[r2SCAN+rVV10] SnS2 (tin disulfide) in #164, 1T polytype, shearing of (0001) planes in the [2-1-10] direction, other stresses allowed to relax (remark: the indices depend on the axes' setting, which may be turned 180° about c from the usual one): length of the most stretched Sn–S bond at 7.8% shear strain = 2.579 angstrom, length of the most stretched Sn–S bond at 8.8% shear strain = 2.579 angstrom, length of the most stretched Sn–S bond at 10.5% shear strain = 2.578 angstrom